Simulation summary

rev-vdW-DF2 gives CH3OH/Ir(111) (remark: this method missed its lab check) an adsorption energy (negative if bound) of -0.71 eV and a formation energy (against CH4(g), H2O(g) and H2(g)) of 0.47 eV.